First-principles data

[r2SCAN on HSE06 geometries] cubic diamond (carbon), NV center (V(C)–N(C)), charge 0, spin 1/2, about Cs symmetry, nucleus: C with 4 C at 1.54 to 1.57 Å, 4.4 Å from the atom with the most spin, mean of 2 alike (remark: may be spin-contaminated; in a test radical the isotropic part was over 25% off the all-electron value): ¹³C Fermi contact term a = -28.6 MHz, dipolar ¹³C hyperfine coupling constant T (A∥ = a_iso + 2T) = -4.09 MHz
[r2SCAN on HSE06 geometries] 3C-carborundum, Cu incorporated on the Si sublattice, 3C polytype, charge -2, spin 1/2, about C1 symmetry, nucleus: C with 3 Si at 1.81 to 1.83 Å and 1 Cu at 2.02 Å, 2.02 Å from the atom with the most spin (remark: in a test radical the isotropic part was over 25% off the all-electron value): ¹³C Fermi contact term a = 29.1 MHz, dipolar ¹³C hyperfine coupling constant T (A∥ = a_iso + 2T) = 12.2 MHz
[r2SCAN on HSE06 geometries] aluminium nitride (AlN), Ga–C defect pair (Ga(Al)–C(N)), charge 0, spin 1/2, about C1 symmetry, nucleus: C with 1 Ga at 1.93 Å and 3 Al at 1.94 to 2.04 Å, part of the defect and with the most spin (remark: in a test radical the isotropic part was over 25% off the all-electron value): ¹³C Fermi contact term a = 69.2 MHz, dipolar ¹³C hyperfine coupling constant T (A∥ = a_iso + 2T) = 55.9 MHz